rev-vdW-DF2 predicts that one Cu atom on a free-standing 1H-TaS2 sheet with an O impurity on one S site of the upper surface (adsorption site on approach from below) (remark: the same calculation in r2SCAN+rVV10 missed its lab check) has a height above the mid-plane of the sheet of -2.68 Å.

r2SCAN+rVV10//rev-vdW-DF2 gives Ni(111): NiO(acac)* -> NiO* + acac* (acac: acetylacetonate) (remark: this method puts whole depositions too far uphill) a reaction energy relative to isolated adsorbed species, without coadsorbate interactions of 0.57 eV.

HSE06-D3(BJ)//r2SCAN+rVV10 gives the reaction Al* + 3 F* + 3 C2H6(g) → Al vacancy + Al(C2H5)3(g) + 3 HF(g) at a top Al atom (originally bonded to 3 O and 3 F) on (0001) surface of fluorinated α-Al2O3, 15.3 F atoms/nm² (1.37 nm² surface cell) (remark: r2SCAN+rVV10 missed its lab check on which materials etch) an energy change of the overall reaction per etched atom of 10.47 eV.

r2SCAN predicts that Fe on Ir's site at the antiphase boundary on (110) in AlIr in Pm-3m (1/2[1-11] translation, with the structure then moved off ideal parallel to the fault plane) has a local magnetic moment on Fe in the site adjacent to the fault plane of 2.46 μ_B.

ωB97X-D3(BJ) predicts that the transition state of the gas-phase ligand exchange Ru(EtCp)(dmpd) + Al(CH3)3 → Ru(EtCp)(CH3) + Al(dmpd)(CH3)2 (singlet path, step 1 of 2; dmpd: 2,4-dimethylpentadienyl) has a distance between the Ru and C atoms whose bond is broken in the reaction of 2.16 Å, a Ru–C Mayer BO (bond cleaved in the reaction) of 1.83, a distance between the Al and C atoms whose bond is broken in the reaction of 1.98 Å, an Al–C Mayer BO (bond cleaved in the reaction) of 1.03, a r(Ru–C) for the bond made in the reaction of 3.37 Å and a MBO of the Ru–C bond that forms in the reaction of 0.04.

harmonic transition-state theory on optB88-vdW//rev-vdW-DF2 predicts that WOCl4* → WOCl3* + Cl* on the Si-terminated tetragonal WSi2(112) surface (remark: the same calculation in rev-vdW-DF2 missed its lab check on barriers; the surface itself rearranges; the barrier may be too low, as DFT didn't follow the whole path; the saddle is mainly another motion than the bond's breaking) has a 300 °C reverse rate constant per site at unit coverages, log10(k/s⁻¹) of 0.2.

r2SCAN+rVV10 gives one Hf atom on free-standing monolayer 1H-WSe2 with one Se vacancy in the upper face (where it lands from above) (remark: this method missed its lab check) a height above the mid-plane of the sheet of 1.96 Å.

r2SCAN+rVV10 gives the band of the antisymmetric N-C stretch of CH3 bonded to N (mixed with the rock of CH3 bonded to N; one mode per cell) at the reacting site after the step O-H* + O-Hf(C5H5)(NMe2)2* → (O)2Hf(C5H5)(NMe2)* + HNMe2 (earlier: HfCp(NMe2)3 binds at O-H and loses NMe2 as HNMe2) on a-SiO2 with 4.1 surface OH sites per nm² (cell area 1.5 nm²) (remark: not checked against measurements; one small patch, and a learned potential made the glass; the product may have lower forms) an IR intensity per cell with the field normal to the surface of 2.7 km/mol.

ωB97X-D3(BJ) gives gaseous WOBr3⁺ (singlet, cation of: tribromooxotungsten) a zero point energy (ZPE) of 0.179 eV, a harmonic frequency of the softest vibrational mode of 84 1/cm and a max. harmonic vib. freq. of 1130 1/cm.

LAK on r2SCAN geometries gives an O atom (neighbours Ga at 1.88 Å (which has 4 O), Zn at 1.98 Å (3 O), Zn at 2.04 Å (4 O), In at 2.37 Å (5 O); 3.19 Å from the defect) at an O vacancy (charge +1; the missing O was bonded to 1 In and 2 Zn; nearest metals Zn at 1.9 Å, Zn at 2.0 Å, In at 2.7 Å, Ga at 3.6 Å and Zn at 3.6 Å) in amorphous InGaZnO4 generated with a cooling rate of 270 K/ps (remark: a learned potential made the glass; this form is never the stable one in HSE06) a s-channel spin population in the atom's projector augmented-wave sphere of 0.005 electrons and a spin-up minus spin-down p occupancy of the atom's PAW sphere of 0.050 electrons.

r2SCAN with semicore states predicts that an O atom (bonded to 1 In and 2 Ga at 1.87 to 2.11 Å) in In-Ga-Zn oxide (amorphous, 1:2:1 metal atomic ratio) (undefected host, quenched structure no. 4) (remark: such values missed their lab check; a learned potential made the glass) has a NQCC C_Q for ¹⁷O of 6.73 MHz.

r2SCAN+rVV10//rev-vdW-DF2 predicts that N2H4(ads) → NH2NH(ads) + H(ads) on Rh(111) at a CH2CHCH2 precoverage of 2.0 nm⁻² (surface cell area 1.01 nm²) (remark: the same calculation in rev-vdW-DF2 missed its lab check on clean surfaces' barriers; any barrier to entering the layer is left out; the slab's lower magnetic state isn't used) has a TS energy vs. gas-phase reactant of -0.66 eV.

LDA gives rutile TiO2 with 2 Ga for Ti and 1 O vacancy in 8 formula units (lowest arrangement found, (110) film clamped to the lattice of IrO2, space group P1, the ideal rutile cell's axes a ≤ b, single domain at 0 K and fixed strain) (remark: the same calculation in r2SCAN+rVV10 missed its lab check; for one orientation of the dopants; the cell is polar, so this may be a frozen ferroelectric's response; undoped rutile TiO2 comes out much too soft) a large-signal out-of-plane permittivity over ±1 MV/cm of 78.4, an out-of-plane polarization change ΔP_⊥ under a field of 1 MV/cm applied in the stiffer sense of 5.58 μC/cm² and an electrostatic energy density stored at 1 MV/cm in the dielectrically stiffer direction along the film normal of 2.68 J/cm³.

r2SCAN+rVV10 gives the reaction Si-N + HF → Si-F + H-N of one molecule with one Si-N bond in amorphous SiOCN with 11% H (modelled as Si40O40N18C10H14) (at one 1.73 Å bond picked for a low transition state, with the attacked Si bonded to 3 O and 1 N, and the leaving N to 1 H and 2 Si at angles of 116° and 116° to the bond) (remark: the glass is a bond-switching model) a ΔZPE of the pre-reaction complex (vs. free molecule + bare glass) of 0.07 eV and a zero-point energy correction to the reaction energy (relative to the free gas and the empty glass) of 0.13 eV.

LAK on r2SCAN geometries predicts that InP (F-43m) with S on 1.56% of the P sites (3.1×10²⁰ cm⁻³) (periodic array of neutral dopants, at the undoped r2SCAN+rVV10 lattice, no spin-orbit coupling) (remark: not checked against measurements) has a number of conduction-band electrons per donor of 1.

ωB97M-V//ωB97X-D3(BJ) gives electron-impact ion-pair formation from gas-phase CoFCl2 giving CoFCl⁺ and Cl⁻ (remark: not checked against measurements) a thermodynamic threshold energy at 0 K of 9.14 eV.

optB88-vdW//rev-vdW-DF2 predicts that the reaction SiH2CH3* → CH3* + SiH2* on Si-terminated NiSi2(111) (remark: the same calculation in rev-vdW-DF2 missed its lab check) has an activation barrier relative to the adsorbed reactant of 1.42 eV.

r2SCAN gives the Cl–O complex (Cl_Se–O_Se) in 2H-WSe2 in P63/mmc (2H polytype, experimental lattice constants, charge state +1) a q_Bader(W) averaged over 3 atoms 1.8 Å from the defect center of 1.32 e, a q_Bader(Se) averaged over 6 atoms 3.5 Å from the defect center of -0.53 e and a q_Bader(Se) averaged over 5 atoms 3.8 Å from the defect center of -0.52 e.

optB88-vdW//r2SCAN+rVV10 predicts that the reaction [C6H6N]* + HfCp(NMe2)3 → NMe2* + [C6H6N]Hf(C5H5)(NMe2)2 (HfCp(NMe2)3 = (cyclopentadienyl)tris(dimethylamido)hafnium) at a full inhibitor layer of aniline (bound by aniline → C6H6N* + ½ H2; 5.4 per nm²), less one molecule per cell, on bare Cu(111) slab (1.48 nm² supercell) (remark: not checked against measurements; a surface atom is drawn up, over an unknown barrier) has a ΔE, separated reactants → adsorbed products of 0.10 eV and a ΔE, separated reactants → separated products of 1.17 eV.

RPBE//r2SCAN+rVV10 gives the removal of one surface atom as H2O(g) on initially bare MgO(100), after adsorbing 5.7 HBr per nm² (1.41 nm² cell) (remark: not checked against measurements; a rebuilt layer, which a real surface needn't reach; an upper bound) a lowest removal energy found among the sites, with any ligands supplied by the surface of 1.22 eV.

one-shot HSE06 on r2SCAN+rVV10 orbitals and geometries gives a freestanding (001)-oriented monoclinic HfO2 (P21/c) thin film with a thickness of 6 cation layers (surface loading of 1 H2O for every 26 Å² of each face) (remark: the same calculation in r2SCAN+rVV10 missed its lab check) a specific surface energy (mean of both faces, relative to the crystal and free H2O at 0 K) of 0.46 J/m2 and an adsorption energy per H2O relative to the bare film (negative if favorable) of -1.899 eV.

r2SCAN predicts that a Ga atom (bonded to 4 O; 3.49 Å from the defect) at interstitial H (charge -1; as a hydroxyl; nearest metals Zn at 2.3 Å, Ga at 2.4 Å, Ga at 2.4 Å, In at 2.8 Å and In at 3.2 Å) in In-Ga-Zn oxide (amorphous, 1:3:2 metal atomic ratio) (remark: not checked against measurements; a learned potential made the glass; metals trap two of the electrons, and in HSE06 such forms are almost never as stable as charge +1; includes a lasting rearrangement of the glass; without the cell's charged background, about 0.2 eV higher per unit of positive charge; with the core hole its sign may differ) has a Ga 1s XPS binding energy shift (initial-state approximation) referenced to the mean of all Ga sites in the defect-free film of 0.00 eV and a defect-induced initial-state shift in the Ga 1s binding energy of the same atom of 0.16 eV.

HSE06 on r2SCAN geometries gives an O atom (bonded to 2 In and 1 Zn; 3.25 Å from the defect) at an O vacancy holding one H (charge -1; as H on metal; the missing O was bonded to 2 In and 1 Ga; nearest metals In at 1.9 Å, Ga at 2.1 Å, In at 2.3 Å, Zn at 2.7 Å and Zn at 3.2 Å) in In-Ga-Zn oxide (amorphous, 2:1:1 metal atomic ratio) (remark: such values missed their lab check; a learned potential made the glass; it may ionize in a larger cell; metals trap two of the electrons, and in HSE06 such forms are almost never as stable as charge +1) a NQCC C_Q for ¹⁷O of -5.55 MHz.

r2SCAN+rVV10 gives the reaction [C4H9O3P]H* + Hf(NMe2)4 → [C4H9O3P]Hf(NMe2)3* + HNMe2 (Hf(NMe2)4 = tetrakis(dimethylamido)hafnium) at a full inhibitor layer of butylphosphonic acid (bound by BuPO3H2 → PC4H10O3* + ½ H2; 5.6 per nm²), less one molecule per cell, on bare TiN(100) (1.78 nm² cell) (remark: an unconfirmed saddle) a Bader net atomic charge of the reacting O at the saddle point of -1.55 e, a Bader net atomic charge of the reacting H at the saddle point of 0.41 e, a Bader net atomic charge of the reacting Hf at the saddle point of 2.40 e and a Bader net atomic charge of the reacting N at the saddle point of -1.17 e.